Simulation summary

H-for-O substitution in the amorphous Al2O3 layer of an Mo(110)-electrode stack (interface #1, 8.8 Å from the electrode's outermost atomic layer, in amorphous Al2O3, CN = 3 (Al), 8.9×10¹³/cm²) was studied in hybrid DFT (HSE06) (remark: one site in one model; the defect moves or rebonds away from this site), where its charge state at the electrode's Fermi level equals 1 e, its number of Bader electrons that the electrode gains from the defect equals 0.33, its length of the H atom's shortest bond, to Al equals 1.6 Å and its Bader charge of the H atom equals -0.78 e. Within hybrid DFT (HSE06), one N atom replacing O in a W(110)/m-HfO2(010)/W(110) heterostructure enriched in O by 5.6 atoms/nm² (distance to the outermost electrode plane 9.0 Å, interface 1, in HfO2 (monoclinic), coordination 3 Hf, sheet density 9.4×10¹³ cm⁻²) (remark: one site in one model; the defect moves or rebonds away from this site) is found to have a charge state at the electrode's Fermi level of -1 e, a number of Bader electrons that the electrode gains from the defect of -0.42, a length of the N atom's shortest bond, to Hf of 2 Å and a Bader charge of the N atom of -1.70 e. Within LAK, N-for-O substitution in the TiN(001)/a-ZrO2/TiN(001) stack (excess O: 5.2 nm⁻²) (interface #2, 9.7 Å from the electrode's outermost atomic layer, in amorphous ZrO2, CN = 4 (Zr), 8.6×10¹³/cm²) (remark: one site in one model; the defect moves or rebonds away from this site) is found to have a charge state at the electrode's Fermi level of -1 e, a number of Bader electrons that the electrode gains from the defect of -0.34 and a Bader charge of the N atom of -1.73 e. Within DFT (r2SCAN), Ti in place of Hf in the a-HfO2 stack between TiN(001) electrodes, with an added 5.2 O/nm² (interface #2, 9.6 Å from the electrode's outermost atomic layer, in amorphous HfO2, CN = 7 (O), 8.6×10¹³/cm²) (remark: one site in one model) is found to have a charge state at the electrode's Fermi level of 0.00 e, a number of Bader electrons that the electrode gains from the defect of 0.00, a Bader charge of the Ti atom of 2.33 e and a length of the Ti atom's shortest bond, to O of 1.86 Å. an O vacancy in a stack of monoclinic HfO2(010) between Mo(110) electrodes with 5.6 more O per nm² (9.4 Å from the electrode's outer plane at interface 1, in the monoclinic HfO2, at a site bonded to 4 Hf, 9.4×10¹³ per cm²) was studied in DFT (r2SCAN) (remark: one site in one model), where its charge state at the electrode's Fermi level equals 0.00 e, its number of Bader electrons that the electrode gains from the defect equals 0.00 and its shortest distance across the vacancy, Hf-Hf equals 3.39 Å. an O vacancy in a stack of monoclinic HfO2(001) between TaN(001) electrodes (7.6 Å from the electrode's outer plane at interface 1, in the monoclinic HfO2, at a site bonded to 3 Hf, 7.5×10¹³ per cm²) was studied in LAK (remark: one site in one model), where its charge state at the electrode's Fermi level equals 0.00 e. Within hybrid DFT (HSE06), La_Zr in W(001)/o-Hf0.5Zr0.5O2/W(001) (in orthorhombic Hf0.5Zr0.5O2, 8.1 Å from the outermost electrode plane at interface 2, site coordinated by 7 O, areal density 7.5×10¹³ cm⁻²) (remark: one site in one model) is found to have a charge state at the electrode's Fermi level of -1 e, a number of Bader electrons that the electrode gains from the defect of -0.25, a length of the La atom's shortest bond, to O of 2.23 Å and a Bader charge of the La atom of 2.20 e.